First-principles data

Within optB88-vdW//rev-vdW-DF2, Al(C2H5)2Cp adsorbed on Al-terminated Ni2Al3(10-11) (remark: the same calculation in rev-vdW-DF2 missed its lab check; an adsorbate's ring lies on the surface, and has nearly left its metal; some starts fell apart, so it may be short-lived) is found to have a formation energy (against Al(C2H5)2Cp(g)) of -2.10 eV and a formation energy (reference species: Al(s), CH4(g), H2(g)) of 6.31 eV. An O atom (neighbours Ga at 1.79 Å (which has 4 O), Ga at 1.88 Å (5 O), Ga at 1.99 Å (5 O); 1.44 Å from the defect) at an O vacancy (charge +2; the missing O was bonded to 3 Ga; nearest metals Ga at 1.6 Å, Ga at 2.1 Å, Ga at 2.2 Å, Ga at 3.1 Å and Ga at 3.3 Å) in amorphous Ga2O3 was studied in HSE06 on r2SCAN geometries (remark: such values missed their lab check; a learned potential made the glass; includes a lasting rearrangement of the glass), where its ¹⁷O NMR quadrupolar coupling parameter C_Q equals 4.67 MHz and its η (EFG) equals 0.47. Within LAK on r2SCAN geometries, P-doped ZnSe (F-43m, 6.25% of Se sites substituted, 1.4×10²¹ cm⁻³) (periodically repeated neutral dopants, lattice constants fixed at the undoped r2SCAN values, no SOC) (remark: not checked against measurements) is found to have a doping-induced valence band edge shift (aligned at the host cores) of 0.206 eV, a spectral weight PKm(k) of the valence band edge state of 89 %, a VBM weight on P of 12 %, a conduction-band shift ΔEc relative to the undoped crystal, aligned at the host cores of 0.153 eV, a conduction-band-edge spectral weight after doping of 99 % and a P contribution to the conduction band minimum of 2.9 %. Within HSE06 ΔSCF, a Si atom (bonded to 3 N at 1.76 to 1.86 Å and 1 Si at 2.48 Å; 1.8 Å from the defect's centre; 4.7 Å into the amorphous Si3N4 from the interface at the metal face (0001) of Al0.25Ga0.75N) at an N vacancy (charge -1; 5.3 Å into the amorphous Si3N4 from the interface at the N face (000-1) of Al0.25Ga0.75N) in a stack of Si3N4/Al0.25Ga0.75N (polar faces) (remark: atoms' shifts narrowly missed their lab check; one small model of the interface; the frozen core made Si's shifts 12% too large in test molecules) is found to have a Si 2p CLS vs. mean BE inside defect-free a-Si3N4 of -1.89 eV. One impact of a neutral 50 eV Ar atom on hydroxylated monoclinic HfO2(-111), with 2.3 terminal OH, 2.3 bridging OH and 2.3 H2O per nm² (normal incidence aimed 1.16 Å from H and 1.18 Å from O, these being 0.2 Å above and 0.3 Å below the top respectively, slab at 0 K) was studied in RPBE on r2SCAN geometries (remark: not checked against measurements; a longer run might end differently; one trajectory, not a mean), where its ΔE from the pre-impact slab and free projectile to the relaxed slab and everything that left it, at rest equals 0.88 eV. Within rev-vdW-DF2 on r2SCAN+rVV10 geometries, one F atom on free-standing monolayer h-BN with a 21.8° tilt boundary of pentagons and heptagons, with N-N bonds (the relaxed defect's two sides differ, and one is called the upper, where it lands from below) is found to have a total magnetic moment of 1 μB. Within HSE06, Hf_i diffusion in BN (No. 216) (path: the lowest for long-range travel, charge +2) (remark: not checked against measurements) is found to have a lowest eigenvalue of the saddle-point elastic dipole tensor relative to the orientation-averaged ground state (positive for lattice expansion) of -16.3 eV, a second-largest eigenvalue of the migration dipole tensor P_sad − ⟨Pgs⟩, ground state averaged over its orientations, positive sign for dilation of -5.5 eV and a largest principal value of the saddle-point elastic dipole tensor relative to the orientationally averaged ground-state dipole tensor (positive for lattice expansion) of 12.6 eV. Within HISS + one-dimensional multiphonon theory with HSE06 coupling, P on Al's site in wurtzite AlN (P63mc) (net spin 0 μB at charge +2 and 1 μB at charge +1) (remark: one charge is never the lowest (negative U); from an extrapolated curve; near or past the s-wave limit, so it only shows fast capture; such values missed their lab check badly, and real capture can be far faster) is found to have a direct multiphonon-emission cross section for conduction-band electron capture at 300 K, q = +2 of 1.3e-12 cm². Within optB88-vdW//rev-vdW-DF2, the reaction of 5 TiCl4 with 32 SiHCl3, both gaseous, to give solid Ti5Si3 plus 29 SiCl4 and 16 H2 in the gas phase (remark: this method missed its lab check, putting depositions too far uphill) is found to have a reaction energy without zero-point or thermal corrections of 4.44 eV, a ΔG at 200 °C with each gas at 1 bar of 2.69 eV, a ΔG at 300 °C with each gas at 1 bar of 2.44 eV and a ΔG at 400 °C with each gas at 1 bar of 2.18 eV. the reaction Rh(EtCp)(CO)2* → Rh(cyclo[C(CHCH3)CHCHCHCH])(CO)2* + H* on Rh(111) precovered with 5.7 NH per nm² (in-plane cell area 1.57 nm²) was studied in harmonic transition-state theory on RPBE//rev-vdW-DF2 (remark: may be too fast, as any rise to the separated fragments isn't counted), where its 200 °C forward rate constant, log10(k/s⁻¹) equals 1.9, its 300 °C forward rate constant, log10(k/s⁻¹) equals 3.8, its 400 °C forward rate constant, log10(k/s⁻¹) equals 5.1 and its log10(sr) at 300 °C, with sr the reactive sticking coefficient without blocking by the layer equals -14.5. Within r2SCAN molecular dynamics, one impact of a neutral 25 eV Ar atom on reconstructed bare β-Si3N4(0001) (along the surface normal, targeted 0.1 Å off the highest Si atom, path 0.10 Å from Si (0.6 Å below the top) and 1.66 Å from N (at the top), 0 K slab, depth zero at the host's highest atom, positive downward) (remark: one trajectory, not a mean) is found to have an Ek(projectile) at t = 56.2 fs of 2.01 eV, an Ek(projectile) at t = 75.4 fs of 2.28 eV, an Ek(projectile) at t = 95 fs of 2.32 eV and an Ek(projectile) at t = 114.5 fs of 2.33 eV. Within rev-vdW-DF2, an ordered monolayer of the thiol C6H6S (R-SH → RS* + ½ H2, R = phenyl) on pristine (111) facet of Ir (grafting density 4.49 molecules/nm², 2 per simulation cell) (remark: this kind of calculation missed its lab check) is found to have a film thickness from the topmost atom of the uncoated substrate to the topmost atom of the monolayer, ignoring hydrogen of 5.7 Å. Hf0.25Zr0.75O2 (polar orthorhombic Pca2₁) doped with La on 6.25% of the cation sublattice and charge-balanced by vacancies on 1.56% of O sites (stress-free, Zr23Hf7La2O63 SQS supercell, one configuration) was studied in r2SCAN+rVV10, where its ρ equals 6.995 g/cm³ and its effective IR-active phonon frequency equals 294 cm^-1. Within harmonic transition-state theory on optB88-vdW//rev-vdW-DF2, the reaction NbF5* + H* → NbF4* + HF* on Si-terminated NbSi2(10-12) precovered with 9.8 H per nm² (in-plane cell area 1.53 nm²) (remark: the same calculation in rev-vdW-DF2 missed its lab check on clean surfaces' barriers; it may split as it lands; the surface itself rearranges; the layer rearranges into a higher form than its reference, and a lower one may exist; the barrier may be too low, as DFT didn't follow the whole path; DFT didn't follow the whole path; may be too fast, as any rise to the separated fragments isn't counted) is found to have a log10 of the forward rate constant in s⁻¹ at 200 °C, per site at unit coverages of -6.1, a log10 of the forward rate constant in s⁻¹ at 300 °C, per site at unit coverages of -2.7 and a log10 of the forward rate constant in s⁻¹ at 400 °C, per site at unit coverages of -0.3. Within r2SCAN+rVV10//rev-vdW-DF2, atomic H adsorbed on Mo(321) precovered with 1.2 PhEt per nm² (1.67 nm² cell, PhEt: ethylbenzene) (remark: the same calculation in rev-vdW-DF2 missed its lab check on clean surfaces; the clean surface's cell may differ in width) is found to have a change in adsorption energy relative to the clean surface (positive = weaker binding) of -0.03 eV. A Ga atom (bonded to 4 O; 2.24 Å from the defect) at an O vacancy holding two H (charge 0; as two H on metals; the missing O was bonded to 2 Ga and 2 Zn; nearest metals Ga at 2.2 Å, Ga at 2.4 Å, Zn at 2.5 Å, Zn at 2.6 Å and Ga at 3.6 Å) in a-Ga-Zn-O (cation ratio Ga:Zn = 2:1) was studied in HSE06 on r2SCAN geometries (remark: such values missed their lab check; a learned potential made the glass), where its ⁷¹Ga C_Q equals -12.6 MHz. Within r2SCAN with half a core hole, an O atom (of a hydroxyl; neighbours Zn at 2.01 Å (which has 4 O), In at 2.17 Å (5 O); H at 0.968 Å; 0.97 Å from the defect) at interstitial H (charge +1; as a hydroxyl; nearest metals Zn at 2.4 Å, In at 2.7 Å, In at 2.8 Å, In at 3.0 Å and In at 3.5 Å) in a-In-Zn-O (cation ratio In:Zn = 5:1) (remark: such values missed their lab check; a learned potential made the glass) is found to have a ΔE_onset (O K-edge XAS, relative to the same atom without the defect) of 2.39 eV and an E_centroid(with defect) − E_centroid(without defect) for the same atom's O K-edge absorption of 1.24 eV. gaseous SiCl(OMe) (name: chloro(methoxo)silicon) was studied in binary-encounter-Bethe (BEB) theory on G0W0 levels//ωB97X-D3(BJ) (remark: not checked against measurements), where its total cross section for ionization by electron impact at 10 eV equals 0.0216 Å², its total cross section for ionization by electron impact at 12 eV equals 0.413 Å², its total cross section for ionization by electron impact at 15 eV equals 1.77 Å², its total cross section for ionization by electron impact at 20 eV equals 4.34 Å², its total cross section for ionization by electron impact at 30 eV equals 7.93 Å² and its total cross section for ionization by electron impact at 50 eV equals 10.8 Å². Within LAK ΔSCF on r2SCAN geometries, an O atom (neighbours Zn at 1.99 Å (which has 4 O), Zn at 2.02 Å (4 O), Zn at 2.02 Å (4 O), In at 2.21 Å (5 O); 2.44 Å from the defect) at an O vacancy (charge +2; the missing O was bonded to 2 In and 2 Zn; nearest metals Zn at 2.0 Å, In at 2.4 Å, Zn at 2.6 Å, In at 2.9 Å and Zn at 3.3 Å) in a-In-Zn-O (cation ratio In:Zn = 1:5) (remark: not checked against measurements; a learned potential made the glass; without the cell's charged background, about 0.2 eV higher per unit of positive charge) is found to have an O 1s XPS binding energy shift vs. the mean over O atoms in the defect-free film of 0.22 eV. Within optB88-vdW on rev-vdW-DF2 geometries, an ordered monolayer of the phosphonic acid C2H7O3P (R-PO(OH)2 → RPO3H* + ½ H2, R = ethyl) on pristine (111) facet of Pt (grafting density 4.28 molecules/nm², 2 per simulation cell) (remark: not checked against measurements) is found to have a monolayer formation energy per molecule from the uncoated substrate and the vapor (negative values favorable) of -1.09 eV. Randomly distributed substitutional Sb on Al sites in NiAl (No. 221) (24% of Al sites, equivalent to 11.8 per 100 total lattice sites) was studied in r2SCAN on PBEsol geometries (remark: a cell changed shape, which a film might not allow), where its estimated relative weight of Ni states in the Fermi-level PDOS equals 85 %, its estimated relative weight of Al states in the Fermi-level PDOS equals 7 % and its estimated relative weight of Sb states in the Fermi-level PDOS equals 8 %. Within ωB97M-V//ωB97X-D3(BJ), the reactant complex of the gas-phase abstraction Rh(EtCp)(chd) + Br → Rh(cyclo[CH2CHCHCHCHCH])(EtCp) + HBr (doublet; chd: 1,3-cyclohexadiene) (remark: not checked against measurements) is found to have an enthalpy at 298 K with respect to the infinitely separated reactants of -130.9 kJ mol⁻¹. Within PBEsol on r2SCAN+rVV10 geometries, a substrate-free ZrO2 film 6 cation layers thick, cut parallel to the (-111) plane of the monoclinic P21/c crystal (2×1 in-plane supercell, bare slab, 2 Y replacing Zr plus 1 O vacancy in a 89 Å² cell, dopants in the topmost cation layer) (remark: the same calculation in r2SCAN+rVV10 missed its lab check) is found to have an energy of segregation from the film centre (negative if exothermic) of -1.028 eV per Y. Within harmonic transition-state theory on r2SCAN+rVV10//rev-vdW-DF2, the splitting of surface-bound SiBrI3 into surface-bound SiI3 and one bromine adatom on the silicon/titanium-terminated (131) face of C54 TiSi2 (a-axis shortest, c-axis longest) (remark: the same calculation in rev-vdW-DF2 missed its lab check on barriers; it probably has a faster way to split; only an estimate, as no saddle converged; a reactant or product has no intact minimum) is found to have a log10 of the backward rate constant in site⁻¹ s⁻¹ at 300 °C and unit coverages of -0.9. Within r2SCAN, CoSi2 (No. 225) (fluorite, sheared on the (111) plane in the [1-10] direction, all other stresses relaxed to zero) (remark: past the first instability in r2SCAN) is found to have a ΔV/V0 at shear strain γ = 14% of 0.3 %, a ΔV/V0 at shear strain γ = 17.5% of 0.2 %, a ΔV/V0 at shear strain γ = 21% of 0.2 %, a ΔV/V0 at shear strain γ = 24.5% of 0.1 %, a ΔV/V0 at shear strain γ = 28% of -0.2 % and a ΔV/V0 at shear strain γ = 31.5% of -0.2 %. Within r2SCAN+rVV10, the reaction Sn-O + H2O → Sn-OH + H-O of one molecule with one Sn-O bond in amorphous ZnSnO3 (at one 2.15 Å bond picked for a low transition state, with the attacked Sn bonded to 6 O, and the leaving O to 2 Sn and 1 Zn at angles of 102° and 103° to the bond) (remark: a learned potential made the glass; other bonds change too) is found to have a zero-point energy correction to the pre-reaction complex energy (relative to the free gas and the empty glass) of 0.08 eV. Within r2SCAN, an O atom (bonded to 4 Zn; 3.63 Å from the defect) at interstitial H (charge -1; as a hydroxyl; nearest metals Zn at 2.2 Å, Zn at 2.4 Å, Zn at 2.4 Å, Zn at 2.4 Å and Zn at 2.7 Å) in amorphous Ga-Zn oxide (Ga:Zn = 1:2) (remark: not checked against measurements; a learned potential made the glass; metals trap two of the electrons, and in HSE06 such forms are almost never as stable as charge +1; includes a lasting rearrangement of the glass; without the cell's charged background, about 0.2 eV higher per unit of positive charge; with the core hole its sign may differ) is found to have an O 1s binding energy shift in the initial-state approximation, relative to the O mean in the pristine film of -0.49 eV and a defect-induced initial-state shift in the O 1s binding energy of the same atom of -0.41 eV. Within r2SCAN, a complex of Mg on the Ga site and In on the Ga site (MgGa–InGa) in α-GaN (charge state -1, Cs symmetry) is found to have an average distance between the defect Mg atom and 4 neighboring N atoms of 2.026 Å and a total spin magnetic moment of 0 μB. Within r2SCAN, a Ga atom (bonded to 4 O; 3.42 Å from the defect) at an O vacancy holding two H (charge +2; as one H on metal and a hydroxyl; the missing O was bonded to 2 In and 2 Ga; nearest metals Ga at 2.0 Å, In at 2.3 Å, Ga at 2.3 Å, In at 3.0 Å and In at 3.3 Å) in amorphous In-Ga oxide (In:Ga = 1:1) (remark: such values missed their lab check; a learned potential made the glass) is found to have a ⁷¹Ga C_Q of -16.1 MHz and a η (EFG) of 0.80. Within r2SCAN ΔSCF on HSE06 geometries, a Ga atom (bonded to 2 N at 1.89 to 1.94 Å and 1 Ga at 2.46 Å; 2.8 Å from the defect's centre; 1.9 Å into the GaN from the interface) at an N vacancy with added 2 H (charge +3; 0.3 Å into the amorphous SiO2 from the interface) in a stack of SiO2 on GaN(1-100) (remark: atoms' shifts narrowly missed their lab check; one small model of the interface; atoms move off their sites; the passivant doesn't stay bonded at the defect; a lower structure may be missing; a final state kept from drawing electrons into an empty level) is found to have a ΔEB(Ga 2p) with respect to the mean EB inside the GaN without the defect of 1.55 eV. Within LAK ΔSCF on r2SCAN geometries, an In atom (neighbours O at 2.10, 2.19, 2.21 and 2.28 Å; H at 1.81 Å; nearest metal In at 3.02 Å; 1.81 Å from the defect) at an O vacancy holding two H (charge 0; as two H on metals; the missing O was bonded to 4 In; nearest metals In at 2.1 Å, In at 2.3 Å, In at 2.4 Å, In at 2.8 Å and Zn at 3.7 Å) in amorphous In-Zn oxide (In:Zn = 2:1) (remark: not checked against measurements; a learned potential made the glass) is found to have an In 3d XPS binding energy shift vs. the mean over In atoms in the defect-free film of 0.25 eV. Pt on the Ti site (PtTi) in rutile TiO2 (No. 136) (charge +2, spin 1, about C1 symmetry, nucleus: O with 3 Ti at 1.91 to 2.00 Å, 2.77 Å from the atom with the most spin, mean of 2 alike) was studied in DD-PBE0 on HSE06 geometries (remark: the sign means little, as η is near 1), where its ¹⁷O quadrupolar coupling constant CQ equals 1.22 MHz.